DFT (PBEsol) gives AlGa3N2P2 (space group #8) a shear modulus (Hill average) of 63.09 GPa, a Young's modulus (Hill average) of 160.7 GPa, a Poisson's ratio (Hill average) of 0.274, a Vickers hardness (empirical estimate) of 9.527 GPa, a longitudinal speed of sound in a polycrystal of 6.733 km/s and a transverse speed of sound in a polycrystal of 3.758 km/s. PET-MAD-S 1.6 (machine-learned potential) predicts that MoZrN (space group #129) has a shear modulus (Hill average) of 132.9 GPa, a Young's modulus (Hill average) of 335.0 GPa, an elastic constant C11 of 396.4 GPa, an elastic constant C12 of 163.0 GPa, an elastic constant C13 of 145.2 GPa and an elastic constant C33 of 396.0 GPa. SevenNet-0+D3(BJ) (machine-learned potential) predicts that Pb2La2S3OCl2 (space group #6) has a shear modulus (Hill average) of 8.93 GPa, a Young's modulus (Hill average) of 23.38 GPa, a highest zone-centre vibration of the computed cell of 425.4 cm⁻¹, a Poisson's ratio (Hill average) of 0.309, a longitudinal speed of sound in a polycrystal of 2.553 km/s and a transverse speed of sound in a polycrystal of 1.341 km/s. PET-OMAD-S (machine-learned potential) gives LaCaSbTe (space group #160) a shear modulus (Hill average) of 17.84 GPa, a Young's modulus (Hill average) of 46.71 GPa, an elastic constant C11 of 65.50 GPa, an elastic constant C12 of 26.13 GPa, an elastic constant C13 of 34.12 GPa and an elastic constant C33 of 48.66 GPa. DFT (PBEsol) gives Sr2ZnAsBi (space group #36) a shear modulus (Hill average) of 24.40 GPa, a Young's modulus (Hill average) of 59.64 GPa, a Poisson's ratio (Hill average) of 0.222, a longitudinal speed of sound in a polycrystal of 3.429 km/s, a transverse speed of sound in a polycrystal of 2.049 km/s and an elastic Debye temperature of 217.3 K. MACE-MPA-0 (machine-learned potential) gives Hf4Pt4ZnHg3 (space group P-1) (remark: doubtful: it relaxed to a cell whose proportions differ from the given one's by over 8%) a shear modulus (Hill average) of 31.88 GPa, a Young's modulus (Hill average) of 87.88 GPa, a highest zone-centre vibration of the computed cell of 148.3 cm⁻¹, an energy of mixing from HfPtZn and HfPtHg in the Cmcm structure of 11.05 meV/atom, a Poisson's ratio (Hill average) of 0.378 and a longitudinal speed of sound in a polycrystal of 3.209 km/s. EAM (force field) gives Cu6WTi2 (space group #191) a shear modulus (Hill average) of 48.49 GPa, a Young's modulus (Hill average) of 128.8 GPa, an elastic constant C11 of 213.6 GPa, an elastic constant C12 of 91.66 GPa, an elastic constant C13 of 66.01 GPa and an elastic constant C33 of 249.6 GPa. PET-OMAD-S (machine-learned potential) gives ZnK2SiS4 (space group #82) a shear modulus (Hill average) of 11.93 GPa, a Young's modulus (Hill average) of 31.88 GPa, an elastic constant C11 of 73.85 GPa, an elastic constant C12 of 27.50 GPa, an elastic constant C13 of 24.82 GPa and an elastic constant C33 of 28.27 GPa. DFT (PBEsol) predicts that Cd3BeSeTe3 (space group R3m) has a shear modulus (Hill average) of 16.43 GPa, a Young's modulus (Hill average) of 44.07 GPa, an elastic constant C11 of 67.58 GPa, an elastic constant C12 of 32.27 GPa and an elastic constant C13 of 32.54 GPa. PET-OMAD-S (machine-learned potential) gives YInO2S (space group P4mm) a shear modulus (Hill average) of 36.35 GPa, a Young's modulus (Hill average) of 96.52 GPa, an elastic constant C11 of 163.6 GPa, an elastic constant C12 of 72.11 GPa, an elastic constant C13 of 52.90 GPa and an elastic constant C33 of 157.8 GPa. rigid-ion Morse (force field) gives Sr2SiGeO6 (space group #4) a shear modulus (Hill average) of 17.41 GPa, a Young's modulus (Hill average) of 43.60 GPa, a Poisson's ratio (Hill average) of 0.252, a longitudinal speed of sound in a polycrystal of 3.635 km/s, a transverse speed of sound in a polycrystal of 2.092 km/s and an elastic Debye temperature of 277.3 K. SevenNet-0 (machine-learned potential) gives BiAg3S4 (space group #121) (remark: doubtful: it relaxed to a cell whose proportions differ from the given one's by over 8%) a shear modulus (Hill average) of 5.08 GPa, a Young's modulus (Hill average) of 14.75 GPa, an elastic constant C11 of 60.60 GPa, an elastic constant C12 of 56.93 GPa, an elastic constant C13 of 49.38 GPa and an elastic constant C33 of 49.57 GPa. SevenNet-0 (machine-learned potential) gives Sr3CaRuN4 (space group P1) (remark: doubtful: it relaxed to a cell whose proportions differ from the given one's by over 8%) a shear modulus (Hill average) of 15.15 GPa, a Young's modulus (Hill average) of 40.66 GPa, a highest zone-centre vibration of the computed cell of 573.0 cm⁻¹, an energy of mixing from Ca4RuN4 and Sr4RuN4 in the P-1 structure of -4.360 meV/atom, a Poisson's ratio (Hill average) of 0.342 and a longitudinal speed of sound in a polycrystal of 3.652 km/s. DFT (PBEsol) predicts that VNbMg4As6 (space group #8) (remark: doubtful: it relaxed to a cell whose proportions differ from the given one's by over 8%) has a shear modulus (Hill average) of 11.72 GPa, a Young's modulus (Hill average) of 32.78 GPa, a Poisson's ratio (Hill average) of 0.399, a longitudinal speed of sound in a polycrystal of 4.051 km/s, a transverse speed of sound in a polycrystal of 1.663 km/s and an elastic Debye temperature of 198.3 K. PET-OMAD-S (machine-learned potential) gives MoV (space group #221) (superlattice with 1/1 periodicity) a shear modulus (Hill average) of 50.91 GPa, a Young's modulus (Hill average) of 141.6 GPa, a Poisson's ratio (Hill average) of 0.390, a longitudinal speed of sound in a polycrystal of 5.698 km/s, a transverse speed of sound in a polycrystal of 2.417 km/s and an elastic Debye temperature of 337.6 K. DFT (PBEsol) gives SnGeSi4 (space group I-4m2) a shear modulus (Hill average) of 50.27 GPa, a Young's modulus (Hill average) of 124.0 GPa, an elastic constant C11 of 152.5 GPa, an elastic constant C12 of 27.52 GPa and an elastic constant C13 of 52.20 GPa.